First-principles data

When a metal-ferroelectric-metal stack of (111)-oriented Pca2_1 Hf0.5Zr0.5O2 and Rh(111) electrodes at zero bias (6 cation planes thick, ordered alloy, fcc Rh strained to fit the film, abrupt single-domain model, polarization counted from cubic fluorite, with 1/2 O removed and 1/2 N added for each outermost cation at its top interface, polarized toward the top interface, planes counted from the interface that the polarization points away from) is calculated with r2SCAN+rVV10 (remark: not checked against measurements), the mean cation Bader charge in cation plane 1 is 2.59 e, the mean cation Bader charge in cation plane 2 is 2.67 e, the mean cation Bader charge in cation plane 3 is 2.67 e, the mean cation Bader charge in cation plane 4 is 2.67 e, the mean cation Bader charge in cation plane 5 is 2.67 e and the mean cation Bader charge in cation plane 6 is 2.49 e.

We ran r2SCAN+rVV10 on (111)-oriented polar orthorhombic Hf0.5Zr0.5O2 (space group Pca2_1) between short-circuited (0001)-oriented ruthenium electrodes (6 cation planes thick, ordered alloy, hcp Ru strained to fit the film, abrupt single-domain model, polarization counted from cubic fluorite, with Sc in place of all the outermost cations and 1/2 O removed for each outermost cation at its top interface, polarized toward the top interface, planes counted from the interface that the polarization points away from) (remark: not checked against measurements) and found that its mean cation Bader charge in cation plane 1 is 2.57 e, its mean cation Bader charge in cation plane 2 is 2.67 e, its mean cation Bader charge in cation plane 3 is 2.67 e, its mean cation Bader charge in cation plane 4 is 2.67 e, its mean cation Bader charge in cation plane 5 is 2.67 e and its mean cation Bader charge in cation plane 6 is 2.00 e.

We ran r2SCAN+rVV10 on a slab of hexagonal wurtzite Zn0.67Mg0.33O(0001) in contact on both sides with the (0001) surface of short-circuited rhenium electrodes (8 cation planes, ordered zigzag-chain alloy, hcp Re strained to match the film, single-domain, plane count beginning at the interface the polarization points away from) (remark: not checked against measurements; an interface reacted) and found that its mean cation Bader charge in cation plane 1 is 1.04 e, its mean cation Bader charge in cation plane 2 is 1.40 e, its mean cation Bader charge in cation plane 3 is 1.41 e, its mean cation Bader charge in cation plane 4 is 1.41 e, its mean cation Bader charge in cation plane 5 is 1.41 e and its mean cation Bader charge in cation plane 6 is 1.41 e.